compound	symmetry	system	method	calculated widest gap near the Fermi level [eV]	calculated gap between filled and empty levels [eV]
In3GaSe4	P3m1	I substituting for Se (site 2 of 4), 6.25% I	r²SCAN+D3(BJ)	0.670	0.000